Calculated properties

At the r²SCAN + SOC level, electron transport in beta-hafnium molybdate shows a maximum power factor per unit relaxation time (PF/τ) at 300 K of 6.6 ×10¹⁰ W/(m K² s), a maximum power factor per unit relaxation time (PF/τ) at 600 K of 15 ×10¹⁰ W/(m K² s) and a maximum power factor per unit relaxation time (PF/τ) at 900 K of 18 ×10¹⁰ W/(m K² s).